compound, space group, method, cohesive energy [eV per atom], total DOS at the Fermi energy [per eV per atom]
Re₂WN, P6̄m2, r2SCAN, 7.12, 0.298